Simulation summary

GGA-PBEsol gives Si on the Al site at the (101)[010] symmetric tilt grain boundary in θ-CuAl₂ (Γ = 1/0.92 atoms/nm²) (remark: not checked against measurements; a lower structure of the clean boundary exists) a lowest segregation energy, referenced to a substitutional site in bulk CuAl₂ (negative values favour segregation) of -0.03 eV.